- gaseous BeBr⁺, singlet, cation of: beryllium monobromide: ωB97X-D3(BJ) energy of zero-point vibrations 0.054 eV, harmonic frequency ω$_{e}$ 867 cm-1
- gaseous AlMe2(OtBu)⁻, doublet, anion of: (tert-butoxo)dimethylaluminium: ωB97X-D3(BJ) (remark: the ion is at best metastable) energy of zero-point vibrations 5.335 eV
- gaseous IrCl(CO)2, name: dicarbonylchloroiridium: ωB97X-D3(BJ) energy of zero-point vibrations 0.507 eV, harmonic frequency of the softest vibrational mode 13 cm-1, highest harmonic vibrational frequency 2192 cm-1
- gaseous SiFBrI⁺, singlet, cation of: bromofluoroiodosilyl radical: ωB97X-D3(BJ) energy of zero-point vibrations 0.158 eV
- gaseous SO2H2, name: dihydridodioxosulfur: ωB97X-D3(BJ) energy of zero-point vibrations 0.793 eV, harmonic frequency of the softest vibrational mode 509 cm-1, highest harmonic vibrational frequency 2583 cm-1
- gaseous Ru(CO)(NH3), name: ammine(carbonyl)ruthenium: ωB97X-D3(BJ) energy of zero-point vibrations 1.254 eV, harmonic frequency of the softest vibrational mode 52 cm-1, highest harmonic vibrational frequency 3607 cm-1
- gaseous GeF2⁺, doublet, cation of: difluorogermylene: ωB97X-D3(BJ) energy of zero-point vibrations 0.110 eV
- gaseous Se(SiH3), name: (silyl)selenium: ωB97X-D3(BJ) energy of zero-point vibrations 0.679 eV, harmonic frequency of the softest vibrational mode 402 cm-1, highest harmonic vibrational frequency 2263 cm-1